DFT results

[r2SCAN+rVV10] α-cristobalite SiO2(101) with 4.9 single silanols per nm², band of the bend of CH bonded to two O (mixed with the O-C stretch of CH bonded to two O; the higher in wavenumber of 2 such; one mode per cell) at the reacting site after the step O-HfCl3* + HCOOH → O-HfCl2(O2CH)* + HCl (earlier: HfCl4 binds at O-H and loses Cl as HCl), 1.6 nm² cell (remark: the product may have lower forms): share of the named motion in the band = 57 %